Relaxed structures from a DFT study of these cases:
- rutile TiO2 with 1 In for Ti and 1 F for O in 16 formula units; lowest arrangement found, stress-free
- anatase TiO2 with 1 In for Ti and 1 F for O in 16 formula units; lowest arrangement found, stress-free
- α-PbO2-type TiO2 with 1 In for Ti and 1 F for O in 16 formula units; lowest arrangement found, stress-free

They can include metastable forms, forms that only their symmetry keeps from distorting, and reference structures, such as a clean host or a free molecule. Many lattices were held, and may come from another functional. Learned potentials proposed many of the starting structures, and made any amorphous part.

A crystal, started in the rutile structure (InTi15O31F), loosely relaxed in PBEsol with the lattice free:
{"group": "Cm", "cell": {"a": 12.974, "b": 11.882, "c": 9.241, "beta": 134.58}, "sites": [["F", "2a", 0.027, 0, 0.2994], ["In", "2a", 0.3766, 0, 0.9988], ["O", "2a", 0.0276, 0.5, 0.8071], ["O", "2a", 0.034, 0, 0.807], ["O", "2a", 0.0377, 0.5, 0.3209], ["O", "2a", 0.2157, 0, 0.677], ["O", "2a", 0.2219, 0.5, 0.1954], ["O", "2a", 0.226, 0.5, 0.6975], ["O", "2a", 0.228, 0, 0.1953], ["O", "4b", 0.0296, 0.25, 0.8047], ["O", "4b", 0.0334, 0.25, 0.3122], ["O", "4b", 0.2264, 0.2506, 0.6982], ["O", "4b", 0.2267, 0.25, 0.1988], ["O", "4b", 0.2763, 0.1387, 0.0021], ["O", "4b", 0.2774, 0.1244, 0.4972], ["O", "4b", 0.2807, 0.3753, 0.5024], ["O", "4b", 0.2819, 0.3776, 0.0038], ["O", "4b", 0.4743, 0.3757, 0.497], ["O", "4b", 0.4761, 0.1247, 0.5023], ["O", "4b", 0.4764, 0.3776, 0.0037], ["O", "4b", 0.4803, 0.1387, 0.0021], ["Ti", "2a", 0.367, 0.5, 0.9794], ["Ti", "2a", 0.3673, 0, 0.4807], ["Ti", "2a", 0.3691, 0.5, 0.4806], ["Ti", "4b", 0.1163, 0.3743, 0.9869], ["Ti", "4b", 0.125, 0.1256, 0.9869], ["Ti", "4b", 0.1272, 0.376, 0.498], ["Ti", "4b", 0.1387, 0.1334, 0.5221], ["Ti", "4b", 0.3684, 0.2497, 0.4814], ["Ti", "4b", 0.3866, 0.2576, 0.0187]]}

A crystal, started in the rutile structure (1 F, 1 In, 31 O and 15 Ti atoms), loosely relaxed in PBEsol with the lattice free:
48
Lattice="4.6406 4.6404 5.9282 4.6414 4.6425 -5.9304 -4.5975 4.5993 -5.9298" pbc="T T T"
O 0.922 8.327 -10.357
Ti -0.012 9.169 -8.872
O 1.489 10.619 -8.863
Ti 2.347 6.909 -7.444
O 0.917 8.326 -7.393
Ti 2.456 11.565 -7.394
O -3.191 5.995 -5.918
O 1.45 6.032 -5.897
F -1.35 7.835 -5.919
O 3.256 7.838 -5.933
Ti 0.174 9.357 -5.938
O 1.472 10.654 -5.919
O 3.294 12.477 -5.919
Ti 4.698 9.266 -5.849
O 0.987 3.667 -4.587
O -0.932 5.585 -4.592
Ti 2.393 6.941 -4.488
O 3.771 5.536 -4.426
Ti -2.349 6.772 -4.366
O 5.582 8.347 -4.419
O 0.945 8.354 -4.442
O 3.778 10.155 -4.42
O -1.46 3.123 -2.955
In 0.031 4.617 -2.953
O 1.522 6.109 -2.954
O -1.361 7.782 -2.967
O 3.278 7.863 -2.952
Ti -0.012 9.172 -3.012
Ti 4.689 9.275 -2.962
O 3.195 3.223 -2.939
O 6.064 10.649 -2.947
Ti 2.191 2.235 -1.548
O 3.77 5.534 -1.468
Ti 2.367 6.974 -1.533
O 0.953 8.358 -1.479
O 5.57 8.361 -1.481
O 3.758 10.167 -1.483
O 0.998 3.652 -1.313
O -0.919 5.572 -1.317
Ti 4.677 9.281 -0.068
O 1.445 6.034 0.001
O 3.253 7.843 0.035
Ti 0.061 9.242 -0.017
Ti 2.331 6.949 1.429
O 3.739 5.5 1.483
Ti 6.972 7.043 1.476
O 6.03 6.071 2.954
O 3.739 5.505 4.452

A crystal, started in the rutile structure (InTi15O31F), loosely relaxed in PBEsol with the lattice free:
{"group": "Cm", "cell": {"a": 12.98, "b": 11.883, "c": 9.238, "beta": 134.61}, "sites": [["F", "2a", 0.0221, 0, 0.7977], ["In", "2a", 0.3705, 0, 0.4951], ["O", "2a", 0.0233, 0.5, 0.306], ["O", "2a", 0.0292, 0, 0.3058], ["O", "2a", 0.0321, 0.5, 0.8182], ["O", "2a", 0.2099, 0, 0.1742], ["O", "2a", 0.2171, 0.5, 0.6946], ["O", "2a", 0.2207, 0.5, 0.1955], ["O", "2a", 0.2236, 0, 0.6945], ["O", "4b", 0.0247, 0.2499, 0.3031], ["O", "4b", 0.0282, 0.25, 0.8101], ["O", "4b", 0.2212, 0.2507, 0.1962], ["O", "4b", 0.2217, 0.25, 0.6974], ["O", "4b", 0.2713, 0.1387, 0.5004], ["O", "4b", 0.2745, 0.1248, 0.9992], ["O", "4b", 0.2771, 0.3757, 0.0039], ["O", "4b", 0.2772, 0.3776, 0.5025], ["O", "4b", 0.4706, 0.3752, 0.9987], ["O", "4b", 0.4713, 0.3777, 0.5022], ["O", "4b", 0.4728, 0.1245, 0.0039], ["O", "4b", 0.4751, 0.1386, 0.5002], ["Ti", "2a", 0.3617, 0.5, 0.4772], ["Ti", "2a", 0.3827, 0, 0.0192], ["Ti", "2a", 0.3853, 0.5, 0.0196], ["Ti", "4b", 0.1229, 0.3761, 0.9952], ["Ti", "4b", 0.1258, 0.3744, 0.5144], ["Ti", "4b", 0.1338, 0.1336, 0.0196], ["Ti", "4b", 0.1347, 0.1258, 0.5145], ["Ti", "4b", 0.3808, 0.2577, 0.5156], ["Ti", "4b", 0.3837, 0.2492, 0.0192]]}

A crystal, started in the rutile structure (InTi15O31F), loosely relaxed in PBEsol with the lattice free:
{"group": "Cm", "cell": {"a": 11.875, "b": 12.972, "c": 8.865, "beta": 132.03}, "sites": [["F", "2a", 0.0247, 0, 0.3057], ["In", "2a", 0.1253, 0, 0.0078], ["O", "2a", 0.0248, 0.5, 0.3054], ["O", "2a", 0.2182, 0, 0.6936], ["O", "2a", 0.219, 0.5, 0.6908], ["O", "2a", 0.2766, 0.5, 0.3063], ["O", "2a", 0.2847, 0, 0.3272], ["O", "2a", 0.4631, 0.5, 0.6834], ["O", "2a", 0.4767, 0, 0.703], ["O", "4b", 0.0002, 0.4025, 0.0012], ["O", "4b", 0.026, 0.2467, 0.8072], ["O", "4b", 0.2204, 0.2471, 0.196], ["O", "4b", 0.2462, 0.3478, 0.4961], ["O", "4b", 0.2472, 0.4027, 0.0022], ["O", "4b", 0.2493, 0.1516, 0.5038], ["O", "4b", 0.261, 0.102, 0.0016], ["O", "4b", 0.2748, 0.25, 0.8045], ["O", "4b", 0.4714, 0.2497, 0.1981], ["O", "4b", 0.4854, 0.3979, 0.0048], ["O", "4b", 0.496, 0.3487, 0.4968], ["O", "4b", 0.4986, 0.1526, 0.5018], ["Ti", "2a", 0.001, 0, 0.5169], ["Ti", "2a", 0.1323, 0.5, 0.0142], ["Ti", "2a", 0.2412, 0.5, 0.4878], ["Ti", "2a", 0.2723, 0, 0.5298], ["Ti", "2a", 0.3536, 0.5, 0.9725], ["Ti", "2a", 0.3767, 0, 0.9945], ["Ti", "2a", 0.495, 0, 0.4908], ["Ti", "4b", 0.1132, 0.2492, 0.481], ["Ti", "4b", 0.2418, 0.2458, 0.9867], ["Ti", "4b", 0.3629, 0.2496, 0.4805], ["Ti", "4b", 0.4902, 0.2534, 0.9869]]}

A crystal, started in the rutile structure (InTi15O31F), relaxed in PBEsol with the lattice free:
{"group": "Cm", "cell": {"a": 11.848, "b": 13.006, "c": 8.833, "beta": 132.03}, "sites": [["F", "2a", 0.3912, 0.5, 0.2985], ["In", "2a", 0.1377, 0, 0.5192], ["O", "2a", 0.0925, 0, 0.7087], ["O", "2a", 0.1015, 0.5, 0.696], ["O", "2a", 0.1568, 0.5, 0.3108], ["O", "2a", 0.1622, 0, 0.3016], ["O", "2a", 0.3483, 0.5, 0.7009], ["O", "2a", 0.3761, 0, 0.7148], ["O", "2a", 0.4049, 0, 0.3065], ["O", "4b", 0.1007, 0.2519, 0.198], ["O", "4b", 0.1273, 0.35, 0.5021], ["O", "4b", 0.1275, 0.1599, 0.502], ["O", "4b", 0.1281, 0.0981, 0.0046], ["O", "4b", 0.1331, 0.4021, 0.008], ["O", "4b", 0.1558, 0.2513, 0.8088], ["O", "4b", 0.3512, 0.2478, 0.1975], ["O", "4b", 0.376, 0.0968, 0.9982], ["O", "4b", 0.3761, 0.1527, 0.502], ["O", "4b", 0.3793, 0.3487, 0.5016], ["O", "4b", 0.38, 0.403, 0.0088], ["O", "4b", 0.4061, 0.2513, 0.8091], ["Ti", "2a", 0.0052, 0.5, 0.0027], ["Ti", "2a", 0.0083, 0, 0.0176], ["Ti", "2a", 0.1169, 0.5, 0.4854], ["Ti", "2a", 0.2401, 0.5, 0.9779], ["Ti", "2a", 0.248, 0, 0.9966], ["Ti", "2a", 0.3763, 0.5, 0.5251], ["Ti", "2a", 0.3776, 0, 0.5007], ["Ti", "4b", 0.1212, 0.2492, 0.9966], ["Ti", "4b", 0.2459, 0.2522, 0.4906], ["Ti", "4b", 0.3695, 0.2489, 0.9936], ["Ti", "4b", 0.4954, 0.2486, 0.4905]]}

A crystal, started in the rutile structure (InTi15O31F), relaxed in r2SCAN+rVV10 with the lattice free:
{"group": "Cm", "cell": {"a": 11.89, "b": 12.99, "c": 8.835, "beta": 132.26}, "sites": [["F", "2a", 0.3909, 0.5, 0.2984], ["In", "2a", 0.1365, 0, 0.518], ["O", "2a", 0.0921, 0, 0.708], ["O", "2a", 0.1009, 0.5, 0.6958], ["O", "2a", 0.1557, 0.5, 0.3099], ["O", "2a", 0.1614, 0, 0.3016], ["O", "2a", 0.3479, 0.5, 0.7005], ["O", "2a", 0.3744, 0, 0.7135], ["O", "2a", 0.4041, 0, 0.3056], ["O", "4b", 0.0996, 0.2519, 0.1972], ["O", "4b", 0.1264, 0.1597, 0.5009], ["O", "4b", 0.1268, 0.3501, 0.5018], ["O", "4b", 0.1274, 0.0982, 0.004], ["O", "4b", 0.1328, 0.4021, 0.008], ["O", "4b", 0.155, 0.2513, 0.8078], ["O", "4b", 0.3502, 0.2476, 0.197], ["O", "4b", 0.3752, 0.0969, 0.9972], ["O", "4b", 0.3755, 0.1526, 0.5014], ["O", "4b", 0.3782, 0.3488, 0.5007], ["O", "4b", 0.3797, 0.4029, 0.009], ["O", "4b", 0.4053, 0.2512, 0.8079], ["Ti", "2a", 0.006, 0.5, 0.0023], ["Ti", "2a", 0.0091, 0, 0.0171], ["Ti", "2a", 0.1169, 0.5, 0.485], ["Ti", "2a", 0.2409, 0.5, 0.9779], ["Ti", "2a", 0.2493, 0, 0.9972], ["Ti", "2a", 0.3766, 0.5, 0.5253], ["Ti", "2a", 0.3771, 0, 0.5005], ["Ti", "4b", 0.1247, 0.2492, 0.9986], ["Ti", "4b", 0.2478, 0.2519, 0.4941], ["Ti", "4b", 0.373, 0.249, 0.9957], ["Ti", "4b", 0.4975, 0.2486, 0.494]]}

A crystal, started in the rutile structure (InTi15O31F), relaxed in LDA with the lattice free:
{"group": "Cm", "cell": {"a": 11.762, "b": 12.899, "c": 8.755, "beta": 132.17}, "sites": [["F", "2a", 0.3898, 0.5, 0.2971], ["In", "2a", 0.1369, 0, 0.5175], ["O", "2a", 0.0917, 0, 0.7072], ["O", "2a", 0.1009, 0.5, 0.6951], ["O", "2a", 0.1557, 0.5, 0.309], ["O", "2a", 0.1609, 0, 0.2999], ["O", "2a", 0.3474, 0.5, 0.7002], ["O", "2a", 0.3755, 0, 0.714], ["O", "2a", 0.4035, 0, 0.3043], ["O", "4b", 0.0992, 0.252, 0.1966], ["O", "4b", 0.126, 0.1595, 0.4998], ["O", "4b", 0.1267, 0.3502, 0.5014], ["O", "4b", 0.1271, 0.0983, 0.0031], ["O", "4b", 0.1328, 0.4019, 0.0078], ["O", "4b", 0.1543, 0.2513, 0.8061], ["O", "4b", 0.3501, 0.2474, 0.1964], ["O", "4b", 0.375, 0.1525, 0.5007], ["O", "4b", 0.3752, 0.097, 0.9969], ["O", "4b", 0.3781, 0.349, 0.4999], ["O", "4b", 0.3793, 0.4027, 0.0084], ["O", "4b", 0.4046, 0.2513, 0.8062], ["Ti", "2a", 0.0048, 0.5, 0.0028], ["Ti", "2a", 0.0074, 0, 0.0146], ["Ti", "2a", 0.1169, 0.5, 0.4858], ["Ti", "2a", 0.2404, 0.5, 0.9787], ["Ti", "2a", 0.2485, 0, 0.9967], ["Ti", "2a", 0.3756, 0.5, 0.5231], ["Ti", "2a", 0.3767, 0, 0.4994], ["Ti", "4b", 0.1256, 0.2494, 0.001], ["Ti", "4b", 0.2502, 0.2521, 0.4986], ["Ti", "4b", 0.3746, 0.2493, 0.9992], ["Ti", "4b", 0.4998, 0.2485, 0.4988]]}

A crystal, started in the columbite structure (1 F, 1 In, 31 O and 15 Ti atoms), loosely relaxed in PBEsol with the lattice free:
48
Lattice="4.5529 5.5238 0.0208 4.5724 -5.54 0.0131 -0.0367 -0.0069 -9.8347" pbc="T T T"
O 3.326 -3.401 -9.447
O 8.063 -0.682 -9.39
F 3.377 2.072 -9.392
O 3.434 -0.607 -9.271
Ti 4.552 -4.55 -8.609
Ti 2.256 -1.798 -8.602
Ti 6.808 -1.79 -8.527
Ti 4.666 0.851 -8.472
O 5.82 -3.45 -7.756
O 1.013 -0.653 -7.771
O 5.597 -0.658 -7.723
O 5.789 2.092 -7.729
O 8.065 0.646 -6.97
O 3.319 3.391 -6.97
O 3.311 -2.117 -6.95
O 3.509 0.641 -6.921
Ti 4.571 4.537 -6.157
Ti 2.267 1.782 -6.135
Ti 6.839 1.769 -6.111
Ti 4.488 -1.011 -6.041
O 5.789 -2.13 -5.313
O 1.019 0.648 -5.312
O 5.574 0.649 -5.322
O 5.765 3.398 -5.309
O 3.306 -3.454 -4.527
O 3.482 -0.678 -4.49
O 8.084 -0.66 -4.515
O 3.292 2.102 -4.526
Ti 4.5 -4.618 -3.714
Ti 2.214 -1.82 -3.654
Ti 6.841 -1.79 -3.695
Ti 4.537 0.989 -3.697
O 5.66 -0.619 -2.993
O 1.008 -0.653 -2.86
O 5.752 -3.416 -2.843
O 5.751 2.096 -2.84
O 3.215 -2.209 -2.125
O 3.476 0.723 -2.1
O 8.065 0.628 -2.031
O 3.292 3.43 -2.049
Ti 2.174 1.817 -1.342
In 4.585 -0.957 -1.203
Ti 6.867 1.818 -1.23
Ti 4.538 4.546 -1.192
O 1.032 0.651 -0.413
O 5.788 3.441 -0.361
O 5.963 -2.242 -0.273
O 5.645 0.722 -0.285

A crystal, started in the columbite structure (1 F, 1 In, 31 O and 15 Ti atoms), loosely relaxed in PBEsol with the lattice free:
48
Lattice="4.5753 5.5471 0.0124 4.5397 -5.5175 0.019 -0.034 0.0059 -9.8284" pbc="T T T"
O 3.271 -3.416 -9.423
O 3.486 -0.636 -9.436
O 8.021 -0.646 -9.406
O 3.268 2.12 -9.421
Ti 6.693 -1.764 -8.734
Ti 4.539 -4.514 -8.61
Ti 2.271 -1.785 -8.596
Ti 4.516 1.008 -8.555
O 1.072 -0.605 -7.91
O 5.561 -0.64 -7.774
O 5.75 -3.389 -7.745
O 5.744 2.154 -7.722
F 3.266 3.352 -7.075
O 3.293 -2.077 -6.962
O 3.496 0.68 -6.95
O 8.029 0.734 -7.005
Ti 4.531 -0.958 -6.126
Ti 2.207 1.784 -6.088
Ti 6.824 1.838 -6.106
In 4.605 4.652 -6.095
O 5.82 -2.076 -5.327
O 5.596 0.649 -5.308
O 1.098 0.718 -5.194
O 5.893 3.328 -5.202
O 3.342 -3.435 -4.487
O 3.521 -0.647 -4.507
O 3.349 2.153 -4.545
O 7.999 -0.579 -4.336
Ti 2.276 -1.797 -3.67
Ti 4.592 1.003 -3.714
Ti 6.829 -1.773 -3.645
Ti 4.489 -4.528 -3.548
O 5.789 -3.407 -2.807
O 1.032 -0.675 -2.836
O 5.576 -0.638 -2.841
O 5.803 2.096 -2.814
O 3.519 0.655 -2.071
O 3.322 -2.117 -2.037
O 8.07 0.677 -1.968
O 3.329 3.416 -2.034
Ti 4.476 -0.914 -1.268
Ti 2.283 1.779 -1.241
Ti 6.79 1.817 -1.162
Ti 4.561 4.546 -1.205
O 5.757 -2.096 -0.417
O 1.042 0.66 -0.424
O 5.59 0.674 -0.361
O 5.81 3.425 -0.388

A crystal, started in the columbite structure (1 F, 1 In, 31 O and 15 Ti atoms), loosely relaxed in PBEsol with the lattice free:
48
Lattice="4.5502 5.518 -0.0061 4.5779 -5.5409 -0.0069 0.014 -0.0007 -9.8199" pbc="T T T"
O 3.527 -0.692 -9.464
O 8.204 -0.575 -9.524
O 3.349 2.044 -9.502
O 3.354 -3.421 -9.432
Ti 4.596 -4.58 -8.639
Ti 2.259 -1.817 -8.601
Ti 4.563 0.928 -8.563
In 6.932 -1.831 -8.525
O 1.054 -0.688 -7.765
O 5.81 2.095 -7.789
O 5.794 -3.497 -7.703
O 5.494 -0.594 -7.721
O 3.319 -2.144 -6.971
O 3.49 0.641 -6.961
O 8.074 0.594 -7
O 3.426 3.337 -6.768
Ti 6.902 1.778 -6.191
Ti 4.563 -0.998 -6.145
Ti 2.289 1.761 -6.086
Ti 4.588 4.556 -6.108
O 5.814 -2.113 -5.306
O 1.041 0.654 -5.273
O 5.621 0.654 -5.329
O 5.819 3.401 -5.297
O 3.337 -3.434 -4.533
O 3.527 -0.656 -4.512
O 8.095 -0.672 -4.489
O 3.316 2.089 -4.458
Ti 4.632 0.973 -3.777
Ti 4.553 -4.56 -3.682
Ti 2.273 -1.788 -3.707
Ti 6.837 -1.796 -3.686
O 5.813 -3.426 -2.861
O 5.609 -0.662 -2.864
O 1.066 -0.65 -2.862
O 5.804 2.084 -2.85
O 3.326 -2.116 -2.067
O 3.523 0.616 -2.105
O 8.091 0.651 -2.081
O 3.288 3.415 -2.031
Ti 4.421 -0.862 -1.312
Ti 2.323 1.746 -1.304
Ti 6.834 1.752 -1.214
Ti 4.559 4.552 -1.248
F 5.711 -2.156 -0.515
O 5.616 0.607 -0.394
O 1.081 0.695 -0.42
O 5.805 3.396 -0.42

A crystal, started in the columbite structure (1 F, 1 In, 31 O and 15 Ti atoms), loosely relaxed in PBEsol with the lattice free:
48
Lattice="4.58 5.5437 0.0136 4.5551 -5.523 0.0157 -0.0317 0.0018 -9.8277" pbc="T T T"
O 3.252 -3.411 -9.382
O 8.037 -0.651 -9.358
O 3.492 -0.65 -9.366
O 3.282 2.098 -9.373
Ti 2.167 -1.784 -8.682
Ti 4.501 -4.522 -8.559
Ti 6.817 -1.793 -8.531
Ti 4.552 1.005 -8.519
O 1.071 -0.614 -7.863
O 5.717 -3.421 -7.704
O 5.561 -0.632 -7.687
O 5.774 2.163 -7.668
O 8.018 0.771 -6.955
O 3.192 3.332 -6.991
F 3.332 -2.063 -6.922
O 3.501 0.651 -6.899
Ti 2.272 1.82 -6.125
In 4.548 4.6 -6.075
Ti 4.661 -0.832 -6.004
Ti 6.796 1.804 -5.995
O 5.781 -2.061 -5.236
O 5.595 0.641 -5.216
O 1.065 0.732 -5.19
O 5.939 3.346 -5.193
O 3.339 -3.422 -4.451
O 3.333 2.14 -4.465
O 3.519 -0.628 -4.436
O 7.992 -0.587 -4.288
Ti 4.577 -4.53 -3.6
Ti 2.29 -1.791 -3.62
Ti 6.823 -1.766 -3.586
Ti 4.483 1.006 -3.54
O 5.788 -3.415 -2.757
O 1.025 -0.671 -2.808
O 5.568 -0.641 -2.758
O 5.797 2.105 -2.768
O 3.315 -2.123 -1.982
O 3.497 0.663 -1.979
O 3.316 3.425 -1.983
O 8.086 0.668 -1.946
Ti 4.541 -0.982 -1.15
Ti 6.825 1.79 -1.174
Ti 4.505 4.599 -1.204
Ti 2.233 1.812 -1.132
O 1.018 0.661 -0.374
O 5.786 3.442 -0.367
O 5.779 -2.121 -0.334
O 5.597 0.67 -0.309

A crystal, started in the columbite structure (1 F, 1 In, 31 O and 15 Ti atoms), loosely relaxed in PBEsol with the lattice free:
48
Lattice="4.55 5.5246 0.0084 4.57 -5.5412 0.0147 -0.025 0.0056 -9.8395" pbc="T T T"
O 3.196 -3.316 -9.518
O 8.002 -0.729 -9.52
O 3.486 -0.649 -9.421
O 3.276 2.075 -9.449
In 4.536 -4.604 -8.595
Ti 6.775 -1.821 -8.598
Ti 4.523 0.975 -8.59
Ti 2.332 -1.818 -8.533
O 5.579 -0.649 -7.77
O 5.886 -3.324 -7.687
O 1.062 -0.724 -7.705
O 5.783 2.075 -7.748
O 3.343 -2.137 -6.967
O 3.513 0.652 -6.966
O 3.335 3.426 -6.975
O 7.997 0.59 -6.796
Ti 2.33 1.856 -6.184
Ti 4.586 -0.962 -6.113
Ti 6.817 1.773 -6.11
Ti 4.541 4.527 -6.119
O 5.802 -2.083 -5.285
O 5.568 0.643 -5.285
O 1.055 0.691 -5.331
O 5.787 3.424 -5.283
O 3.316 -3.417 -4.482
O 3.506 -0.654 -4.516
O 8.087 -0.652 -4.453
O 3.323 2.132 -4.499
Ti 4.64 -4.55 -3.806
Ti 2.266 -1.789 -3.69
Ti 6.831 -1.787 -3.659
Ti 4.521 0.975 -3.675
O 5.789 -3.431 -2.868
O 1.001 -0.645 -2.887
O 5.593 -0.663 -2.822
O 5.764 2.119 -2.849
O 3.292 -2.089 -2.061
O 3.512 0.653 -2.06
F 8.012 0.679 -2.055
O 3.293 3.44 -2.072
Ti 4.541 -0.988 -1.219
Ti 2.265 1.787 -1.238
Ti 4.564 4.507 -1.233
Ti 6.684 1.926 -1.144
O 1.054 0.6 -0.583
O 5.765 -2.146 -0.372
O 5.574 0.647 -0.394
O 5.726 3.393 -0.369

A crystal, started in the columbite structure (1 F, 1 In, 31 O and 15 Ti atoms), relaxed in PBEsol with the lattice free:
48
Lattice="4.5754 5.5407 -0.0016 4.5495 -5.5193 -0.0073 0.0096 -0.0051 -9.8303" pbc="T T T"
O 8.176 -0.54 -9.576
O 3.356 2.038 -9.478
O 3.328 -3.415 -9.428
O 3.526 -0.677 -9.428
Ti 4.459 -4.717 -8.714
Ti 2.292 -1.804 -8.589
In 6.864 -1.796 -8.616
Ti 4.577 0.959 -8.575
O 1.038 -0.676 -7.78
O 5.817 2.128 -7.778
F 5.741 -3.493 -7.707
O 5.501 -0.568 -7.691
O 3.324 -2.114 -6.976
O 8.073 0.645 -7.024
O 3.489 0.684 -6.951
O 3.39 3.37 -6.832
Ti 6.845 1.798 -6.167
Ti 4.563 -0.966 -6.135
Ti 4.593 4.567 -6.129
Ti 2.394 1.795 -5.967
O 5.821 -2.098 -5.318
O 1.048 0.664 -5.311
O 5.618 0.683 -5.294
O 5.833 3.429 -5.316
O 3.321 -3.41 -4.544
O 3.52 -0.638 -4.504
O 8.091 -0.631 -4.514
O 3.36 2.104 -4.449
Ti 4.566 -4.529 -3.707
Ti 2.33 -1.802 -3.715
Ti 6.86 -1.748 -3.673
Ti 4.653 0.941 -3.633
O 5.815 -3.406 -2.899
O 1.074 -0.642 -2.896
O 5.615 -0.632 -2.863
O 5.827 2.118 -2.838
O 3.319 -2.105 -2.077
O 3.546 0.664 -2.067
O 8.11 0.695 -2.096
O 3.353 3.438 -2.073
Ti 2.288 1.783 -1.267
Ti 4.654 4.55 -1.322
Ti 4.528 -0.976 -1.209
Ti 6.859 1.783 -1.217
O 5.731 -2.156 -0.534
O 5.636 0.642 -0.373
O 1.088 0.652 -0.416
O 5.829 3.427 -0.416

A crystal, started in the columbite structure (1 F, 1 In, 31 O and 15 Ti atoms), loosely relaxed in r2SCAN+rVV10 with the lattice free:
48
Lattice="4.5696 5.5379 -0.0016 4.548 -5.52 -0.0077 0.01 -0.0055 -9.8409" pbc="T T T"
O 8.169 -0.541 -9.585
O 3.354 2.045 -9.484
O 3.333 -3.413 -9.442
O 3.523 -0.676 -9.44
Ti 4.459 -4.714 -8.724
Ti 2.291 -1.805 -8.599
In 6.86 -1.793 -8.624
Ti 4.572 0.956 -8.587
O 1.042 -0.671 -7.788
O 5.808 2.127 -7.785
F 5.737 -3.484 -7.718
O 5.501 -0.567 -7.696
O 3.328 -2.123 -6.986
O 8.063 0.636 -7.035
O 3.477 0.676 -6.964
O 3.389 3.364 -6.844
Ti 6.84 1.792 -6.174
Ti 4.56 -0.968 -6.143
Ti 4.588 4.562 -6.136
Ti 2.392 1.794 -5.98
O 5.813 -2.104 -5.322
O 1.05 0.662 -5.317
O 5.615 0.676 -5.298
O 5.824 3.421 -5.32
O 3.323 -3.407 -4.55
O 3.514 -0.635 -4.511
O 8.082 -0.631 -4.522
O 3.359 2.107 -4.459
Ti 4.565 -4.529 -3.711
Ti 2.327 -1.801 -3.718
Ti 6.853 -1.75 -3.678
Ti 4.642 0.941 -3.638
O 5.809 -3.405 -2.9
O 1.076 -0.639 -2.895
O 5.614 -0.631 -2.863
O 5.816 2.119 -2.84
O 3.32 -2.111 -2.081
O 3.539 0.659 -2.069
O 8.1 0.687 -2.1
O 3.35 3.433 -2.075
Ti 2.289 1.784 -1.264
Ti 4.649 4.547 -1.32
Ti 4.529 -0.982 -1.211
Ti 6.854 1.779 -1.222
O 5.725 -2.161 -0.525
O 1.093 0.648 -0.415
O 5.635 0.634 -0.371
O 5.819 3.418 -0.413

A crystal, started in the columbite structure (1 F, 1 In, 31 O and 15 Ti atoms), loosely relaxed in LDA with the lattice free:
48
Lattice="4.5348 5.4823 -0.0031 4.5152 -5.466 -0.0086 0.0126 -0.0049 -9.76" pbc="T T T"
O 8.107 -0.54 -9.511
O 3.308 -3.376 -9.358
O 3.503 -0.667 -9.358
O 3.329 2.018 -9.412
Ti 4.436 -4.672 -8.649
In 6.81 -1.783 -8.557
Ti 2.277 -1.794 -8.53
Ti 4.538 0.94 -8.517
O 1.031 -0.665 -7.726
O 5.771 2.107 -7.727
F 5.699 -3.462 -7.648
O 5.463 -0.565 -7.638
O 8.01 0.632 -6.976
O 3.3 -2.098 -6.924
O 3.463 0.669 -6.904
O 3.358 3.329 -6.786
Ti 4.528 -0.95 -6.089
Ti 6.791 1.784 -6.127
Ti 4.555 4.527 -6.089
Ti 2.373 1.782 -5.929
O 5.777 -2.085 -5.282
O 1.04 0.653 -5.278
O 5.571 0.669 -5.259
O 5.785 3.388 -5.282
O 3.296 -3.376 -4.512
O 3.495 -0.629 -4.47
O 8.027 -0.627 -4.485
O 3.333 2.087 -4.415
Ti 4.53 -4.495 -3.683
Ti 2.308 -1.794 -3.686
Ti 6.803 -1.742 -3.649
Ti 4.609 0.923 -3.613
O 5.771 -3.372 -2.883
O 1.066 -0.632 -2.879
O 5.57 -0.629 -2.84
O 5.782 2.098 -2.822
O 3.292 -2.089 -2.059
O 3.517 0.652 -2.053
O 8.046 0.68 -2.082
O 3.323 3.396 -2.056
Ti 2.27 1.771 -1.261
Ti 4.612 4.51 -1.311
Ti 4.496 -0.958 -1.2
Ti 6.805 1.771 -1.211
O 5.685 -2.143 -0.531
O 1.079 0.64 -0.413
O 5.588 0.63 -0.374
O 5.781 3.386 -0.414
